DFT results

Compound; Case; Method; Remark; lg θ_eq for molecular adsorption at 250 °C, with no reactions considered
OH-terminated amorphous SiO2 (4.1 OH nm⁻²); "pentakis(dimethylamido)tantalum adsorbed on a full inhibitor layer of acetic acid (bound by AcOH + OH* → C2H3O2* + H2O; 3.4 per nm²), less one molecule per cell,, 1.45 nm² supercell, gas pressure 10 Pa"; transition-state theory on HSE06-D3(BJ)//r2SCAN+rVV10; "not checked against measurements; one patch of a glass that a learned potential made; the slab has a lower form; with estimated vibrations"; -8.1